zinc-blende Si₀.₅Ge₀.₅ (110) surface (No. 216), hydrogen-terminated film, 3.9 Å thick
functional: DFT-HSE06
calculated Eg^dir: 2.916 eV

Hg₂MgSeTe₂ (No. 119)
functional: DFT-PBE
remark: doubtful: the gap is so narrow that the bands may be crossed or inverted
calculated Eg^dir: 0.143 eV

ScCdInO₄ (112̄0) surface (No. 160), thickness t = 3.4 Å
functional: PBE0
calculated Eg^dir: 4.289 eV

wurtzite germanium carbide (101̄0) surface (No. 186), hydrogen-terminated film, 11.3 Å thick
functional: DFT-r2SCAN
calculated Eg^dir: 2.948 eV

LuCuNI (No. 156)
functional: HSEsol
calculated Eg^dir: 2.536 eV

ordered In₀.₅Al₀.₅Sb (112̄0) surface (No. 160), thickness t = 6.7 Å
functional: DFT-PBE
remark: doubtful: the gap is so narrow that the bands may be crossed or inverted
calculated Eg^dir: 0.302 eV

ordered Sn₀.₅Ge₀.₂₅Si₀.₂₅ (112̄0) surface (No. 160), hydrogen-terminated film, 8.5 Å thick
functional: AM05
calculated Eg^dir: 1.050 eV

Sb2Se3 (Pnma)
functional: PBEsol+D3
calculated Eg^dir: 0.800 eV
observed: smallest direct gap 1.17 eV (orthorhombic, 298 K)